Computed values

gaseous BCl2(AsH3) (name: (arsine)dichloroboron) was studied in PBE0-D3(BJ)//ωB97X-D3(BJ) (remark: not checked against measurements), where its vertical ionization energy equals 6.64 eV, its ionization energy (adiabatic) equals 6.09 eV, its vertical EA equals 0.21 eV, its electron affinity E(optimized neutral) − E(optimized anion) equals 0.99 eV and its vertical detachment energy of the anion equals 2.03 eV.